Within r2SCAN, trigonal CuPt<sub>4</sub>Ag<sub>3</sub> (P3m1, No. 156) is found to have a density of states within about 0.2 eV of the Fermi level of 0.836 states/eV per atom.

orthorhombic TiMoPtSi<sub>3</sub> (Amm2, No. 38) was studied in OFR2, where its density of states within about 0.2 eV of the Fermi level equals 0.539 states/eV per atom.

Cu3Au-type PdCu<sub>3</sub> (-2% [111] uniaxial strain) was studied in r2SCAN, where its density of states within about 0.2 eV of the Fermi level equals 0.339 states/eV per atom, its mean Fermi velocity equals 7.463 10⁵ m/s, its energy relative to the unstrained cell equals 3.152 meV/atom and its uniaxial stress, positive in tension equals -4.240 GPa.

monoclinic NbCdI<sub>4</sub> (C2/m, No. 12) (applied [001]–[010] shear of +0.75%) was studied in r2SCAN+D3(BJ), where its density of states within about 0.2 eV of the Fermi level equals 0.758 states/eV per atom, its energy relative to the unstrained cell equals 0.117 meV/atom and its shear stress equals 0.144 GPa.

orthorhombic Si<sub>2</sub>CSn (Ama2, No. 40) was studied in mTASK, where its density of states within about 0.2 eV of the Fermi level equals 0.269 states/eV per atom.

Within r2SCAN, tetragonal Fe<sub>4</sub>Ir<sub>2</sub>GaSn (P-4m2, No. 115) (in the unit cell of Fe<sub>4</sub>Ir<sub>2</sub>GaGe) is found to have a density of states within about 0.2 eV of the Fermi level of 0.566 states/eV per atom, a spin polarisation near the Fermi level of -34.48 %, a shear modulus (Hill average) of 59.59 GPa, a Young's modulus (Hill average) of 165.6 GPa, an elastic constant C11 of 395.1 GPa and an elastic constant C12 of 106.0 GPa.

Within optB88-vdW, tetragonal sulfur (S) (I4/mmm, No. 139) (at 2 GPa) is found to have a density of states within about 0.2 eV of the Fermi level of 0.329 states/eV per atom and a mean Fermi velocity of 8.702 10⁵ m/s.

Within HSE06, Ni3Si (Pm-3m) (+1% biaxial strain in the (110) plane) is found to have a density of states within about 0.2 eV of the Fermi level of 0.331 states/eV per atom, a mean Fermi velocity of 1.933 10⁵ m/s, an energy relative to the unstrained cell of 2.826 meV/atom and a mean in-plane stress, positive in tension of 4.259 GPa.

Within PBEsol, orthorhombic Ti<sub>3</sub>Sn (biaxial ε<sub>∥</sub> = -4.5%, (001) plane) is found to have a density of states within about 0.2 eV of the Fermi level of 0.923 states/eV per atom, an energy relative to the unstrained cell of 60.44 meV/atom and a mean in-plane stress, positive in tension of -13.53 GPa.

orthorhombic WCo<sub>5</sub> (Cmmm, No. 65) (biaxial ε<sub>∥</sub> = -1.2%, (001) plane) was studied in PBEsol, where its density of states within about 0.2 eV of the Fermi level equals 1.271 states/eV per atom, its spin polarisation near the Fermi level equals -24.01 %, its largest spin moment on one atom equals 0.882 μB, its energy relative to the unstrained cell equals 3.442 meV/atom and its mean in-plane stress, positive in tension equals -4.327 GPa.

Within PBEsol, rhombohedral perovskite LaCuO<sub>3</sub> (under uniaxial strain of -3% in the [0001] direction, other dimensions fixed) is found to have a density of states within about 0.2 eV of the Fermi level of 0.262 states/eV per atom, an energy relative to the unstrained cell of 10.22 meV/atom and a uniaxial stress, positive in tension of -9.486 GPa.

Within AM05, cubic V<sub>6</sub>PdGa (Pm-3, No. 200) (in the unit cell of Cr<sub>6</sub>PdGa) is found to have a density of states within about 0.2 eV of the Fermi level of 1.611 states/eV per atom.